First-principles data

When triclinic Na6RhF12 (P-1) is calculated with r²SCAN, the mean Bader charge (Na) is 0.91 e, the mean Bader charge (Rh) is 2.22 e and the mean Bader charge (F) is -0.64 e.

We ran r²SCAN on BaCu4F12 (Im-3m) and found that its mean Bader charge (Ba) is 1.71 e, its mean Bader charge (Cu) is 1.63 e and its mean Bader charge (F) is -0.69 e.

We ran r²SCAN on tetragonal Y2Re3Si5 (P4/mnc) and found that its mean Bader charge (Y) is 1.69 e, its mean Bader charge (Re) is -0.85 e and its mean Bader charge (Si) is -0.16 e.

We ran r2SCAN+U on rhombohedral CsNa2CeI6 (R3) and found that its mean Bader charge (Cs) is 0.85 e, its mean Bader charge (Na) is 0.88 e, its mean Bader charge (Ce) is 1.89 e and its mean Bader charge (I) is -0.75 e.

We ran r²SCAN on monoclinic ScTi2Pt3 (P2/m) and found that its mean Bader charge (Sc) is 1.60 e, its mean Bader charge (Ti) is 1.46 e and its mean Bader charge (Pt) is -1.51 e.

When cubic LiEu2(CN2)Br3 (Fd-3m) is calculated with r²SCAN, the mean Bader charge (Li) is 0.91 e, the mean Bader charge (Eu) is 1.58 e, the mean Bader charge (C) is 1.73 e, the mean Bader charge (N) is -1.64 e and the mean Bader charge (Br) is -0.84 e.

When orthorhombic TiCu5Au6 (Immm) is calculated with r²SCAN, the mean Bader charge (Ti) is 1.61 e, the mean Bader charge (Cu) is 0.34 e and the mean Bader charge (Au) is -0.55 e.

We ran r2SCAN+rVV10 on orthorhombic Cs2BeGeTe4 (Fddd) and found that its mean Bader charge (Cs) is 0.80 e, its mean Bader charge (Be) is 1.54 e, its mean Bader charge (Ge) is 0.50 e and its mean Bader charge (Te) is -0.91 e.